DFT results

Compound & Symmetry & System & measured & Method & CBM effective mass [mₑ] \\
\hline
zinc-blende InP & F-43m & +2% uniaxial strain along [111] & unstrained InP (F-43m): electron mass = 0.08 m_e (300 K) & RPBE & 0.03 \\
TiSiO4 & F-43m & - & - & PW91 & 3.57 \\
ScGa2AlN4 & Pm & -2% uniaxial strain along [010] & - & revPBE & 0.28 \\
α-CuAlCl4 & - & - & - & DFT (PBEsol) & 0.40 \\
Hf2ZrSiO8 & C222 & - & - & DFT (PBEsol) & 0.77 \\
Hf2ZrTiO8 & P2 & +1.6% uniaxial strain along [001], other dimensions held & - & DFT (PBE) & 1.01 \\
H2HgSnO4 & Pmc2_1 & - & - & r2SCAN meta-GGA & 0.25 \\
CaSO4 & F-43m & - & - & PBEsol+D3 & 0.70 \\